Computed values

r²SCAN+rVV10 predicts that In2Se2S in C2/m (remark: without LO-TO splitting) has an ω_max(Γ) of 321 cm^-1. r²SCAN+rVV10 gives HgSnS in P3m1 a mean atomic volume of 29 A^3/atom. HSE06+SOC predicts that electrons in claudetite (As2O3) in P21/c has a Seebeck coefficient (1e+18 cm⁻³ doping, 300 K) of -542 μV K⁻¹, a Seebeck coefficient (1e+19 cm⁻³ doping, 300 K) of -345 μV K⁻¹, a Seebeck coefficient (1e+20 cm⁻³ doping, 300 K) of -162 μV K⁻¹ and a Seebeck coefficient (1e+21 cm⁻³ doping, 300 K) of -49 μV K⁻¹. r²SCAN+SOC predicts that holes in YCuZnAs2 in P3m1 (remark: The undoped crystal's own electrons and holes change the coefficient by 10 μV/K or more up to 10¹⁸ per cm³ at 300 K, up to 10¹⁹ at 600 K and up to 10²⁰ at 900 K, and the second set's often at heavier doping and lower temperature too. Those values hang on the gap, and on giving electrons and holes the same relaxation time. r2SCAN usually makes a gap too narrow. HSE06 gives these bands a gap of 0.37 eV) has a peak τ-scaled power factor σS²/τ at 300 K of 5.8 ×10¹⁰ W/(m K² s), a peak τ-scaled power factor σS²/τ at 600 K of 20 ×10¹⁰ W/(m K² s) and a peak τ-scaled power factor σS²/τ at 900 K of 40 ×10¹⁰ W/(m K² s). r²SCAN+SOC gives n-type carriers in Ga2TeS4 in I4/m a peak τ-scaled power factor σS²/τ at 300 K of 19 ×10¹⁰ W/(m K² s), a peak τ-scaled power factor σS²/τ at 600 K of 40 ×10¹⁰ W/(m K² s) and a peak τ-scaled power factor σS²/τ at 900 K of 49 ×10¹⁰ W/(m K² s). r²SCAN predicts that inverse spinel MgGa2O4 in P4_122 (calculated at 600 K) has a cutoff frequency for 50% of the phonon heat transport of 77 cm^-1 and a cutoff frequency for 90% of the phonon heat transport of 137 cm^-1. r²SCAN+U gives Ba2La2NiW2O12 in R-3m (remark: has imaginary modes) a lowest phonon frequency ω_min (imaginary shown as negative) of -173 cm^-1, a max. phonon frequency of 862 cm^-1 and a frequency of the highest longitudinal optical (LO) mode at the Γ point of 858 cm^-1. r²SCAN+U predicts that ZnNi4O5 in Immm (calculated at 600 K) has a 100 × F_cubic/F_harmonic at classical thermal displacements of 25, a four-phonon share of heat-carrying phonon scattering in per cent of 16 and an off-diagonal contribution to lattice thermal conductivity in percent of 8. r²SCAN predicts that Gd3AlO6 in Cmc21 has an rms displacement u_rms of O along [100] at T = 298 K of 0.081 Å, an RMS atomic displacement (O, b axis, 298 K) of 0.078 Å and a square root of the c-axis mean-square displacement (MSD) of O at 298 K of 0.075 Å. r²SCAN+SOC gives holes in Mo3Te2Se2S2 in P3m1 (remark: The undoped crystal's own electrons and holes change the coefficient by 10 μV/K or more up to 10²⁰ per cm³ at 300 K, up to 10²¹ at 600 K and up to 10²¹ at 900 K, and the second set's often at heavier doping and lower temperature too. Those values hang on the overlap, and on giving electrons and holes the same relaxation time. r2SCAN can close a real gap. HSE06 gives these bands no gap) a Seebeck coefficient (1e+18 cm⁻³ doping, 600 K) of 10 μV K⁻¹, a Seebeck coefficient (1e+19 cm⁻³ doping, 600 K) of 13 μV K⁻¹, a Seebeck coefficient (1e+20 cm⁻³ doping, 600 K) of 32 μV K⁻¹ and a Seebeck coefficient (1e+21 cm⁻³ doping, 600 K) of 52 μV K⁻¹. r²SCAN predicts that PtTiO4 in I41md (at 300 K) has a cutoff frequency for 50% of the phonon heat transport of 77 cm^-1 and a cutoff frequency for 90% of the phonon heat transport of 181 cm^-1. r²SCAN+SOC predicts that free holes in NH4Be2(BO3)F2 in R3 has a Seebeck coefficient (1e+18 cm⁻³ doping, 900 K) of 851 μV K⁻¹, a Seebeck coefficient (1e+19 cm⁻³ doping, 900 K) of 652 μV K⁻¹, a Seebeck coefficient (1e+20 cm⁻³ doping, 900 K) of 454 μV K⁻¹ and a Seebeck coefficient (1e+21 cm⁻³ doping, 900 K) of 258 μV K⁻¹. r²SCAN+rVV10 predicts that VW4Se10 in R3m (calculated at 600 K) has a lattice thermal conductivity (k_L) of 18 W/(m·K), a lattice thermal conductivity κ_pure of isotopically pure material of 19 W/(m·K), a phonon thermal conductivity κ_ph in grains of size 100 nm of 9.8 W/(m·K), a thermal diffusivity due to phonons of 9.0 mm²/s, a C_V/V of 1.97 MJ/(m³ K) and a heat-capacity-weighted anharmonic linewidth-to-frequency ratio in percent of 0.75. r²SCAN gives half-Heusler ScNiSb a mean energy of the longitudinal polar phonons of 31 meV. r²SCAN+SOC predicts that n-type carriers in ordered Sr0.8Ca0.2S in I4/mmm has a peak τ-scaled power factor σS²/τ at 300 K of 10 ×10¹⁰ W/(m K² s), a peak τ-scaled power factor σS²/τ at 600 K of 25 ×10¹⁰ W/(m K² s) and a peak τ-scaled power factor σS²/τ at 900 K of 45 ×10¹⁰ W/(m K² s). r²SCAN predicts that ordered Ge0.125Si0.875O2 in P3_121 has a static relative permittivity of 5.